First-principles data

When the etch step (*O)3Si(OCH3) + HF(g) + HF(g) → (*O)3SiF + CH3OH(g) + HF(g) (HF replacing OCH3, with a second HF as the proton's relay) on (101) α-cristobalite SiO₂ bearing 4.9 OCH₃ groups per nm² (1.63 nm² surface cell) is calculated with rev-vdW-DF2//r2SCAN+rVV10 (remark: r2SCAN+rVV10 missed its lab check on barriers), the activation barrier relative to the adsorbed reactants is 0.91 eV, the transition state energy E_TS referenced to the free reactants is -0.06 eV, the backward barrier from the surface-bound products is 1.27 eV and the largest forward energy span between any two states of the reaction profile, including desorption is 1.08 eV.